We ran r2SCAN on HfGe in Pnma and found that its mean energy for a set of vacant lattice sites is 1.68 eV.
When Ag18Bi5Se18W in #1 is calculated with r²SCAN+rVV10, the heat of formation is -0.1 eV atom⁻¹.
We ran r²SCAN+rVV10 on CrNiTe4 in #10 and found that its heat of formation is -0.3 eV atom⁻¹.
When a (30-31) slab of B2CeRu3 in #191 is calculated with r2SCAN, the surface formation energy is 2.3 J/m².
We ran r2SCAN on FTeY in #63 and found that its heat of formation is -2.9 eV atom⁻¹.
When a neutral O monovacancy in palmierite-type Ba3O8V2 (O-rich) is calculated with r²SCAN+rVV10, the ΔEf is 5.6 eV.
We ran HSE06 on Br6GdKNa2 in #146 and found that its calculated Eg (direct) is 5.57 eV and its calculated fundamental gap including spin–orbit effects is 5.25 eV.
We ran r²SCAN+rVV10 on inverse spinel Fe2NiO4 in #74 and found that its heat of formation is -1.6 eV atom⁻¹. Experiment gives Fe2NiO4 (Fd-3m) a formation enthalpy of -1081.1 kJ/mol.
When the (110) surface of Fe2Ni5Ga in Fmmm is calculated with r2SCAN, the r2SCAN energy change on adsorption of H2O without dissociation is -0.56 eV.
When the (310) surface of Ta4W in I4/m is calculated with r2SCAN, the surface formation energy is 2.8 J/m².
We ran r²SCAN+U on a (110) slab of GaMgO4V in #91 and found that its surface formation energy is 1.5 J/m².
We ran r²SCAN+U on a neutral Mo vacancy in Y5Mo2O12 in C2 (Mo-rich) and found that its ΔEf is 3.2 eV.
When AlGe16O56Y15 in #8 is calculated with r2SCAN, the calculated bandgap energy is 4.0 eV.
We ran r²SCAN+U, scaled to measurement on anhydrite (CaO4S) in #63 and found that its Mn²⁺ luminescence energy from r2SCAN+U is 2.56 eV.
We ran HSE06 on Cu2RbTaTe4 in #40 and found that its calculated Eg (direct) is 1.88 eV and its calculated fundamental gap including spin–orbit effects is 1.77 eV.
We ran HSE06 with spin-orbit coupling where it matters, at 300 K on HgCd3O4 in Pmn21 and found that its density of states effective mass for electrons mde with the HSE06 hybrid functional is 0.12 m_e.
When Hf24PbSi15 in #44 is calculated with r2SCAN, the magnetic moment per atom is 0.0 μB per atom.
When InSr in #43 is calculated with r2SCAN, the heat of formation is -0.6 eV atom⁻¹.
When W3Al2Si4 in C2 is calculated with r2SCAN, the shear modulus G is 156 GPa and the Young's modulus is 376 GPa.
When CdIn4Sb4Se in R3m is calculated with HSE06, the heat of formation is -0.3 eV atom⁻¹.
When NdZnI in P-3m1 is calculated with rev-vdW-DF2, the heat of formation is -0.9 eV atom⁻¹.
We ran r2SCAN on Ho2S2Te in #71 and found that its optical dielectric constant is 6.21, its min. optical phonon freq. (Γ point) is 39 1/cm and its wavenumber of the highest vibrational mode at the Brillouin zone center with TO–LO splitting is 341 1/cm.
We ran PBE0 on TlBa7(O2)8 in Fmm2 and found that its ρ_calc is 5.82 g cm⁻³ and its E_hull (compound itself excluded from the hull) is 79 meV atom⁻¹.
We ran r2SCAN on a (110) slab of In2LiRu in #225 and found that its surface formation energy is 1.0 J/m².
When As2MgO8Sn in #12 is calculated with r²SCAN, with faces that a learned potential relaxed and DFT didn't, the 5 nm particle formation energy from slabs optimized with a machine learning potential rather than DFT is -1.663 eV atom⁻¹.
When Ag3Se4Ta in #215 is calculated with HSE06, the calculated Eg (direct) is 2.95 eV.
When ScZr2Bi in Cmcm is calculated with r2SCAN, the magnetic moment per atom is 0.0 μB per atom.
When BCFe2Sc in #63 is calculated with r2SCAN, the shear modulus G is 106 GPa and the Young's modulus is 267 GPa.
When Co13Fe2 in #12 is calculated with r2SCAN, the magnetic moment per atom is 2.0 μB per atom.
When a (101) slab of Pt10Zr7 in #64 is calculated with r2SCAN, the surface formation energy is 1.9 J/m².
When a (10-1) slab of MgNiSi2 in #11 (no spin) is calculated with r2SCAN, the E_vac − EF is 3.9 eV.
We ran r2SCAN on a (01-11) slab of Ag2In3 in #164 (remark: perhaps lowered by a distortion) and found that its surface formation energy is 0.5 J/m².